r²SCAN run on monoclinic ZnCdInPN4 in Pc (remark: doubtful) finished: static dielectric constant ε0 = 11